crystal  symmetry  method  V/N [Å3/atom]
cubic WCo$_4$Cu intermetallic  F$\bar{4}$3m  PBEsol  11.1
Li8SnPbO8  Amm2  PBEsol  10.7